First-principles data

Within r2SCAN on HSE06 geometries, In on Hf's site next to Zr on Hf's site in monoclinic HfO2 in P21/c (charge 0, spin 1/2, about C1 symmetry, nucleus: Zr with 7 O at 2.02 to 2.27 Å, part of the defect, 3.87 Å from the atom with the most spin) (remark: the isotropic part lacks core polarization; in a test radical the isotropic part was over 25% off the all-electron value) is found to have a b(⁹¹Zr) (axial hf coupling, A∥ = a + 2b) of -0.07 MHz.
the reaction Al(N(CH3)2)(iPr-amd)* → Al(N(CH3)2)* + iPr-amd* on Al/Cu-terminated η2-CuAl(001) (axes b < c < a) (iPr-amd: N,N'-diisopropylacetamidinate) was studied in harmonic transition-state theory on optB88-vdW//rev-vdW-DF2 (remark: the same calculation in rev-vdW-DF2 missed its lab check on barriers; the barrier may be too low, as DFT didn't follow the whole path; DFT didn't follow the whole path), where its base-10 logarithm of the forward reaction rate constant in s⁻¹ at 200 °C equals 2.7, its base-10 logarithm of the forward reaction rate constant in s⁻¹ at 300 °C equals 4.3, its base-10 logarithm of the forward reaction rate constant in s⁻¹ at 400 °C equals 5.5 and its base-10 logarithm of the per-site reverse rate constant in s⁻¹ at 300 °C and unit coverages equals 2.5.